Simulation summary

In1 Pt1 Sb1 (No. 129)
functional: r2SCAN
reflectance dip wavelength: 510 nm
dip reflectivity R_dip: 47 %

S7 Sc1 Y4 (No. 8)
functional: r2SCAN
reflectance dip wavelength: 650 nm
dip reflectivity R_dip: 14 %

Ag4 Ba5 Zn1 (No. 123)
functional: r2SCAN
reflectance dip wavelength: 620 nm
dip reflectivity R_dip: 25 %

Hf3CBi (Cmcm)
functional: r2SCAN
reflectance dip wavelength: 410 nm
dip reflectivity R_dip: 38 %

La1 Pt3 Zn2 (No. 191)
functional: r2SCAN
reflectance dip wavelength: 600 nm
dip reflectivity R_dip: 56 %

Mg3 Pt1 Sc3 Si2 (No. 189)
functional: r2SCAN
reflectance dip wavelength: 600 nm
dip reflectivity R_dip: 44 %

Zr3TiSb2P2 (P3m1)
functional: r2SCAN
reflectance dip wavelength: 490 nm
dip reflectivity R_dip: 44 %

Al3 Ca3 Ni1 Si2 (No. 189)
functional: r2SCAN
reflectance dip wavelength: 480 nm
dip reflectivity R_dip: 45 %

K1 P1 Tc1 (No. 129)
functional: r2SCAN+rVV10
reflectance dip wavelength: 540 nm
dip reflectivity R_dip: 24 %

Ni2 Ru1 Ti3 (No. 123)
functional: r2SCAN
reflectance dip wavelength: 610 nm
dip reflectivity R_dip: 43 %

Fe3 Ge1 Nb2 (No. 194)
functional: r2SCAN
reflectance dip wavelength: 390 nm
dip reflectivity R_dip: 49 %

Cr1 Fe1 Ga1 Mn1 (No. 119)
functional: r2SCAN
reflectance dip wavelength: 440 nm
dip reflectivity R_dip: 47 %

Ga3 Ir2 Sr3 (No. 63)
functional: r2SCAN
reflectance dip wavelength: 650 nm
dip reflectivity R_dip: 47 %

Ca1 N6 Zr5 (No. 12)
functional: r2SCAN
reflectance dip wavelength: 450 nm
dip reflectivity R_dip: 7 %

Al1 La1 Si1 Zn2 (No. 44)
functional: r2SCAN
reflectance dip wavelength: 560 nm
dip reflectivity R_dip: 52 %

La2BiSb4 (P-4m2)
functional: r2SCAN+rVV10
reflectance dip wavelength: 540 nm
dip reflectivity R_dip: 42 %

NbNiPd (Cmcm)
functional: r2SCAN
reflectance dip wavelength: 500 nm
dip reflectivity R_dip: 55 %

Mo4 V1 (No. 166)
functional: r2SCAN
reflectance dip wavelength: 400 nm
dip reflectivity R_dip: 55 %

Ba1 P1 Ru1 Zn1 (No. 129)
functional: r2SCAN
reflectance dip wavelength: 440 nm
dip reflectivity R_dip: 34 %

Pt2 Sc1 Zn2 Zr1 (No. 164)
functional: r2SCAN
reflectance dip wavelength: 570 nm
dip reflectivity R_dip: 43 %

Ir1 Rh5 Zr2 (No. 55)
functional: r2SCAN
reflectance dip wavelength: 540 nm
dip reflectivity R_dip: 44 %

B4 Ir3 Sc1 (No. 176)
functional: r2SCAN
reflectance dip wavelength: 430 nm
dip reflectivity R_dip: 46 %

Ag1 Ba2 Ga3 Pt4 (No. 115)
functional: r2SCAN
reflectance dip wavelength: 440 nm
dip reflectivity R_dip: 42 %

Ag2Au3 (P4/m)
functional: r2SCAN
reflectance dip wavelength: 450 nm
dip reflectivity R_dip: 37 %

La2SeCl2 (R-3m)
functional: r2SCAN+rVV10
reflectance dip wavelength: 660 nm
dip reflectivity R_dip: 29 %

CrAs (P63/mmc)
functional: r2SCAN
reflectance dip wavelength: 620 nm
dip reflectivity R_dip: 40 %

padmaite (BiPdSe)
functional: r2SCAN
reflectance dip wavelength: 490 nm
dip reflectivity R_dip: 47 %

TiFeCuAl (F-43m)
functional: r2SCAN
reflectance dip wavelength: 560 nm
dip reflectivity R_dip: 46 %

Au2 Mg3 (No. 139)
functional: r2SCAN
reflectance dip wavelength: 620 nm
dip reflectivity R_dip: 80 %

Ca1 S4 Sr2 Y1 (No. 10)
functional: r2SCAN
reflectance dip wavelength: 680 nm
dip reflectivity R_dip: 2 %

B1 Ca1 Co2 Si1 (No. 107)
functional: r2SCAN
reflectance dip wavelength: 490 nm
dip reflectivity R_dip: 33 %

NiGaSi (F-43m)
functional: r2SCAN
reflectance dip wavelength: 600 nm
dip reflectivity R_dip: 29 %